Computed values

Sr$_2$Se$_3$O$_8$ (P$\bar{1}$, triclinic); r²SCAN + SOC; spin-splitting energy ΔE (VB): 0.00 meV; α (VB spin splitting): 0.00 eV Å; conduction-electron spin splitting: 0.00 meV; linear spin-splitting coefficient of the conduction band: 0.00 eV Å
BaSc$_2$P$_4$O$_{14}$ (P$\bar{1}$, triclinic); r²SCAN + SOC; spin-splitting energy ΔE (VB): 0.00 meV; α (VB spin splitting): 0.00 eV Å; conduction-electron spin splitting: 0.00 meV; linear spin-splitting coefficient of the conduction band: 0.00 eV Å